DFT results

r2SCAN+rVV10 gives a Pt adatom on Cu(110) a nearest Cu neighbor distance at the minimum-energy binding site of 2.45 Å, a height above the topmost atom of the clean surface at the most stable adsorption site of 1.21 Å, a net atomic charge from Bader analysis at the most stable site of -0.59 e and an adatom local spin magnetic moment, magnitude, by Hirshfeld analysis at the energetically most favorable site of 0.00 Bohr magnetons.